Calculated properties

Within r2SCAN+rVV10, the band of the symmetric N-H stretch of NH2 bonded to Si (2 modes per cell) at the reacting site after the step N-H* + HfCl4 → N-HfCl3* + HCl on (101) facet of SiO$_{2}$ (α-cristobalite) terminated by NH$_{2}$ at an areal density of 4.9 nm⁻² (cell covering 1.6 square nanometres) (remark: such values missed their lab check in r2SCAN+rVV10; one of several forms of this termination; the product may have lower forms) is found to have a minimum harmonic wavenumber among the band's modes of 3475 cm-1 and a harmonic wavenumber of the highest mode in the band of 3488 cm-1.